Simulation summary

Crystal, Case, Functional, Remark, Isotropic hyperfine constant a_iso of potassium-39 [MHz], Anisotropic ³⁹K hyperfine constant b (A∥ = a + 2b) [MHz]
GaN (gallium nitride), "K_Ga, charge 0, spin 1, about Cs symmetry, nucleus: K with 5 N at 2.35 to 3.05 Å, part of the defect, 2.35 Å from the atom with the most spin", PBEsol on HSE06 geometries, the isotropic part lacks core polarization, -3.74, 2.29